Simulation summary

| Crystal | Symmetry | Theory | Remark | Enthalpy of formation [eV/atom] |
|---|---|---|---|---|
| tetragonal MnRh₅Au₂ | No. 139 | DFT-PBEsol | not the ground state | 0.02 |